First-principles data

Calculations on Fe2Ru5Si in Pbam with PBEsol (remark: not the ground state) yield a magnetization M of 0.43 μ_B/atom.